DFT results

## amorphous-phase Nb2O5, reaction Nb-O + H2S → Nb-SH + H-O of one molecule with one Nb-O bond, at one 1.83 Å bond picked for a low product, with the attacked Nb bonded to 5 O, and the leaving O to 2 Nb at an angle of 109° to the bond, before the molecule comes
r2SCAN+rVV10 results
remark: a learned potential made the glass
Bader charge on Nb at the site of attack: 2.73 e
q_Bader(leaving O): -1.10 e